crystal & case & method & cell length a [angstrom] & average nearest-neighbor distance at the 12-coordinate dopant site [angstrom] & relative variation of the volume per atom [%] \\
\hline
A15 Mo$_3$Si & substitutional Pt impurity at the Si site, sublattice concentration 1/8 & DFT (PBEsol) & 4.875 & 2.758 & 0.831 \\